DFT results

Formula, Space group, Theory, Magnetic moment [μB per atom]
LiAlCr4S8, F-43m, DFT (r2SCAN), 0.00
C7H4EuO5P, "Pna21, No. 33", r2SCAN+rVV10, 0.33
Cs3HfF8, "I-42m, No. 121", DFT (r2SCAN), 0.08
Rb3Ru2O6, "R3, No. 146", DFT (r2SCAN), 0.00